DFT results

SevenNet-l3i5 (machine-learned potential) predicts that BaIrSiO6 (P312) (uniaxial strain ε = -2% along [11-20]) has an E(ε) − E(0) of 2.256 meV atom⁻¹ and a uniaxial stress σ (positive in tension) of -2.518 GPa.

PET-OMat-S (machine-learned potential) predicts that Na2LiInBr2Cl4 (P1) (uniaxial strain ε = -0.8% along [100]) has an E(ε) − E(0) of 0.153 meV atom⁻¹ and a uniaxial stress σ (positive in tension) of -0.218 GPa.

GGA-PBEsol gives zincblende indium antimonide (uniaxial strain ε = +1.2% along [001]) an E(ε) − E(0) of 0.531 meV atom⁻¹ and a uniaxial stress σ (positive in tension) of 0.441 GPa.

r2SCAN+D4 predicts that ordered Cs0.25K0.75Cl (Cmmm) (ε_biax = +3% in the (010) plane) has an E(ε) − E(0) of 7.879 meV atom⁻¹ and an avg. in-plane stress (+ = tension) of 1.136 GPa.

r2SCAN meta-GGA gives cadmium cyanamide (I-42d) (+1.5% biaxial strain parallel to (100), zero out-of-plane strain) an E(ε) − E(0) of 3.869 meV atom⁻¹ and an avg. in-plane stress (+ = tension) of 2.416 GPa.

BEEF-vdW predicts that wurtzite gallium nitride (P63mc) (+3% biaxial strain parallel to (11-20), zero out-of-plane strain) has an E(ε) − E(0) of 25.07 meV atom⁻¹ and an avg. in-plane stress (+ = tension) of 10.78 GPa.

PET-OMat-S (machine-learned potential) predicts that Ba3SrTa2O9 (P-3m1) (ε_biax = +2% in the (0001) plane) has an E(ε) − E(0) of 7.251 meV atom⁻¹ and an avg. in-plane stress (+ = tension) of 3.546 GPa.

r2SCAN+D3(BJ) gives InGaBi2S2 (Cm) ([001], [010] shear strain component = +1.12%) an E(ε) − E(0) of 0.209 meV atom⁻¹ and a shear stress component of 0.212 GPa.

SevenNet-l3i5+D3(BJ) (machine-learned potential) gives BeZnGe2As4 (I-4) (uniaxial [110] strain of +1%, laterally clamped) an E(ε) − E(0) of 0.738 meV atom⁻¹ and a uniaxial stress σ (positive in tension) of 1.110 GPa.

MS1 predicts that ordered Mg0.5Zn0.5S (I-42d) (uniaxial strain ε = +2% along [110]) has an E(ε) − E(0) of 1.790 meV atom⁻¹ and a uniaxial stress σ (positive in tension) of 1.467 GPa.

GGA-PBEsol predicts that LaLu3N2Se2F2 (Cm) (+1% biaxial strain parallel to (010), zero out-of-plane strain) has an E(ε) − E(0) of 1.761 meV atom⁻¹ and an avg. in-plane stress (+ = tension) of 1.485 GPa.

SevenNet-0 (machine-learned potential) gives AlBN2 (R3m) (+0.75% shear strain between [1-100] and [0001]) an E(ε) − E(0) of 0.141 meV atom⁻¹ and a shear stress component of 0.723 GPa.

GGA-PBEsol predicts that Cd2Zn3S2Se3 (Imm2) (+1.5% biaxial strain in the (001) plane) has an E(ε) − E(0) of 2.060 meV atom⁻¹ and an avg. in-plane stress (+ = tension) of 0.938 GPa.

r2SCAN meta-GGA predicts that Sc2InAlN4 (R3m) (+2.25% biaxial strain parallel to (0001), zero out-of-plane strain) has an E(ε) − E(0) of 17.52 meV atom⁻¹ and an avg. in-plane stress (+ = tension) of 11.23 GPa.

GFN1-xTB (tight binding) gives Ga5AlP2As4 (R3) (uniaxial strain ε = +1.2% along [1-100]) an E(ε) − E(0) of 0.869 meV atom⁻¹ and a uniaxial stress σ (positive in tension) of 0.999 GPa.

r2SCAN meta-GGA gives polar orthorhombic zirconia (ε_biax = +1% in the (010) plane) an E(ε) − E(0) of 2.603 meV atom⁻¹ and an avg. in-plane stress (+ = tension) of 3.601 GPa.

PET-MAD-S 1.6 (machine-learned potential) predicts that Ca2VAsO7 (Cm) (uniaxial strain ε = +1% along [100]) has an E(ε) − E(0) of 0.476 meV atom⁻¹ and a uniaxial stress σ (positive in tension) of 1.055 GPa.

GGA-PBEsol gives NaBi2TaO6 (R3) (+1.5% biaxial strain in the (10-10) plane) an E(ε) − E(0) of 1.625 meV atom⁻¹ and an avg. in-plane stress (+ = tension) of 1.192 GPa.

DFT-LDA gives GeS2 (P42/nmc) (+1.2% shear strain between [100] and [001]) an E(ε) − E(0) of 0.105 meV atom⁻¹ and a shear stress component of 0.140 GPa.

r2SCAN+D3(BJ) predicts that wurtzite indium nitride (P63mc) ([1-100], [0001] shear strain component = +4.5%) has an E(ε) − E(0) of 4.959 meV atom⁻¹ and a shear stress component of 2.269 GPa.

PET-MAD-S 1.6 (machine-learned potential) predicts that BaYSe2F (P4/mmm) (ε_biax = -3% in the (001) plane) has an E(ε) − E(0) of 24.51 meV atom⁻¹ and an avg. in-plane stress (+ = tension) of -5.042 GPa.

EAM (force field) predicts that TaW3Mo4 (Pmmm) (-0.75% biaxial strain in the (100) plane) has an E(ε) − E(0) of 2.687 meV atom⁻¹ and an avg. in-plane stress (+ = tension) of -3.575 GPa.

MACE-MPA-0 (machine-learned potential) predicts that Pd3In (Pm-3m) (-0.75% biaxial strain in the (111) plane) has an E(ε) − E(0) of 1.297 meV atom⁻¹ and an avg. in-plane stress (+ = tension) of -1.676 GPa.

PET-MAD-S 1.6 (machine-learned potential) predicts that YAu2Si2 (I4/mmm) ([110], [001] shear strain component = +4.5%) has an E(ε) − E(0) of 4.282 meV atom⁻¹ and a shear stress component of 1.737 GPa.

PET-OMat-S (machine-learned potential) gives scheelite-type lutetium orthovanadate (I41/a) ([100], [001] shear strain component = +1.5%) an E(ε) − E(0) of 0.414 meV atom⁻¹ and a shear stress component of 0.786 GPa.

MS2 predicts that ScIn2N3 (P-3m1) (ε_biax = -0.5% in the (0001) plane) has an E(ε) − E(0) of 1.008 meV atom⁻¹ and an avg. in-plane stress (+ = tension) of -2.092 GPa.

optPBE-vdW predicts that In4GaAsSb4 (Imm2) (+2.4% biaxial strain parallel to (001), zero out-of-plane strain) has an E(ε) − E(0) of 9.755 meV atom⁻¹ and an avg. in-plane stress (+ = tension) of 1.824 GPa.

GGA-PBEsol predicts that BeCdSi2As4 (I-4) (uniaxial strain ε = -1.5% along [001]) has an E(ε) − E(0) of 1.126 meV atom⁻¹ and a uniaxial stress σ (positive in tension) of -1.119 GPa.

r2SCAN meta-GGA gives CuBiS2 (Pnma) (uniaxial strain ε = -2.4% along [001]) an E(ε) − E(0) of 2.129 meV atom⁻¹ and a uniaxial stress σ (positive in tension) of -1.277 GPa.

r2SCAN+SOC predicts that sodium yttrium oxide (P63/mmc) (uniaxial strain ε = +1% along [11-20]) has an E(ε) − E(0) of 0.894 meV atom⁻¹ and a uniaxial stress σ (positive in tension) of 2.036 GPa.

GFN1-xTB (tight binding) predicts that In3P2As (P-3m1) (+1% uniaxial strain along [0001], other dimensions held) has an E(ε) − E(0) of 0.858 meV atom⁻¹ and a uniaxial stress σ (positive in tension) of 1.236 GPa.

MACE-MPA-0 (machine-learned potential) predicts that Ga2AlBP4 (Amm2) (-4.5% uniaxial strain along [010], other dimensions held) has an E(ε) − E(0) of 20.18 meV atom⁻¹ and a uniaxial stress σ (positive in tension) of -7.923 GPa.